{"compound": "ZrCo6Si2Ge4", "space_group": "P-6m2", "method": "r²SCAN+rVV10", "remark": "doubtful: it includes the strain energy of another functional's geometry", "energy of mixing from ZrCo6Ge6 and ZrCo6Si6 in the P6/mmm structure [meV/atom]": -0.964}